| Crystal | Symmetry | Functional | Enthalpy of formation [eV atom⁻¹] | measured |
|---|---|---|---|---|
| Th3N4 | R-3m | RPBE | -1.44 | formation enthalpy -1.92 eV/atom (298 K) |